Calculated properties

At the PET-OMat-S (machine-learned potential) level, In8SeSTe6 (space group Cmm2) shows a softest optical mode frequency at q = 0 (negative if unstable) of -30.45 cm-1. At the DFT (PBEsol) level, Ru5Ir (space group P-6m2) shows a unit-cell edge length a of 2.696 Å, a c-axis length of 12.79 Å, a volumetric mass density of 14.38 g cm⁻³, a mean NN distance of 2.625 Å, a shortest center-to-vertex distance in the Ru coordination polyhedron of 2.611 Å and a d_max from Ru to its first coordination shell of 2.696 Å. At the DFT (PBE) level, MgZnIn4O8 (space group F-43m) shows a theoretical electronic band gap of 1.5 eV. According to HSE06 hybrid DFT, CdHgSeTe (space group R3m) has a theoretical electronic band gap of 0.4 eV. According to DFT (PBE), Al2PAs (space group P-4m2) has a volumetric mass density of 2.996 g cm⁻³, a mean NN distance of 2.418 Å, a unit-cell edge length a of 3.972 Å, a c-axis length of 5.616 Å and an average of the 4 shortest interatomic distances from the Al site of 2.433 Å. According to HSE06 hybrid DFT, spinel CdCr2Se4 has a maximum local spin moment of 3.179 μB. At the DFT (PBE) level, WAs2 (space group I4/mmm) shows a V/N of 19 Å³/atom. According to DFT (PBE), SiO2 (space group C2/c) (remark: doubtful) has a harmonic mean of the directional hole effective masses of 2.422 m₀. According to DFT (PBEsol), LaSc2S4I (space group P4/mmm) has an incompressibility of 54 GPa. According to DFT (PBEsol), NbTi3Si8 (space group Pmm2) has a V/N of 14 Å³/atom. At the DFT (PBEsol) level, RuZrMo4N6 (space group P3m1) (-1% uniaxial strain along [1-100]) shows an average DOS within approximately ±0.4 eV of the Fermi level of 0.547 states/eV per atom. According to SevenNet-l3i5 (machine-learned potential), Sr3PbTi2O9 (space group P4/mmm) has a softest optical mode frequency at q = 0 (negative if unstable) of -248.4 cm-1. At the HSE06 hybrid DFT level, brookite TiO2 (space group Pbca) shows a theoretical smallest direct gap of 3.836 eV. In the lab, TiO2 (Pbca) shows a band gap of 3.2 eV (brookite, approximate). According to EAM (force field), TiW3 (space group P2/m) (-1.5% uniaxial strain along [001]) has a V/N of 16 Å³/atom. According to r2SCAN+rVV10, In4AlP5 (space group R3m) has an electron effective mass of 0.11 m₀. According to DFT (PBEsol), GeSi4C5 (space group I-4m2) (+1.2% uniaxial strain along [110]) has a V/N of 11 Å³/atom.